DFT results

ordered In0.5Ga0.5As (Cm), (010) surface, 4.1 Å film / DFT (PBEsol) / average nearest-neighbour interatomic distance: 2.465 Å / vertical distance between the film's topmost and bottommost nuclei: 2.841 Å / smallest interatomic separation: 2.412 Å
Ta2O5 (Pmmn), Hf substituting for Ta, 12.5% Hf / r2SCAN meta-GGA (remark: doubtful: the moment doesn't fit the electron count, so bands are partly filled on this k-mesh) / net spin magnetisation per cell: 0.866 Bohr magnetons / largest on-site spin moment: 0.147 Bohr magnetons
AlN, (001) film, about 10 Å thick, with B for the outermost Al / revPBE / density of states within about 0.2 eV of the Fermi energy: 0.105 states/eV per atom
K3Cl2Br (P-6m2), Br_i^{0} center, 24-atom cell, from the pure elements / PW91 (remark: doubtful: it includes the strain energy of another functional's geometry) / formation energy E_f: 0.91 eV
Al2AgCuS2Se2 (P1) / DFT (PBE) / density: 4.252 g/cm^3 / average nearest-neighbour interatomic distance: 2.354 Å / a-axis length: 5.666 Å / lattice parameter b: 5.672 Å / c-axis length: 6.708 Å / Cu–neighbour distance averaged over the 4 closest atoms: 2.412 Å
GeSe2 (germanium diselenide) (P-3m1), nanosheet, 1 layer / optB86b-vdW / calculated Eg: 0.00 eV; vs lab value: bulk GeSe2 (amorphous): optical gap = 2.24 eV (298 K, approximate)
ordered In0.25Ga0.75Se (P3m1), under -1% of biaxial strain in the (0001) plane / HSE06 hybrid DFT / calculated widest band gap in the vicinity of the Fermi level: 1.623 eV / calculated ε(lowest unoccupied) − ε(highest occupied): 1.623 eV
AlB3N2AsP (Cm) / SCAN (remark: doubtful: it includes the strain energy of another functional's geometry) / mixing enthalpy with respect to Imm2 AlB3N2P2 and Imm2 AlB3N2As2: 4.803 meV/atom
GaBNP (P3m1) / MACE-MPA-0 (machine-learned potential) / mean atomic volume: 12.2 Å³ per atom
Cd2SSe (P3m1), As substituting for S (site 2 of 2), 12.5% As / HSE06 hybrid DFT (remark: doubtful) / net spin magnetisation per cell: 0.000 Bohr magnetons / largest on-site spin moment: 0.000 Bohr magnetons
LaYO3 (P3m1), neutral La vacancy, 30-atom cell / DFT (PBEsol) / average outward relaxation of the first-neighbor shell around the defect: 0.298 Å / largest host-atom relaxation distance: 0.638 Å
In2AlAs2Sb (P3m1), (11-20) surface, 6.5 Å film / DFT (PBEsol) / electron affinity χ: 4.71 eV